Task: estimate the r2SCAN meta-GGA result for a neutral vacancy on the N sublattice in monoclinic Hf29RuN40 [C2/m, No. 12] (N-rich).
Answer: defect formation enthalpy ΔH_f 1.83 eV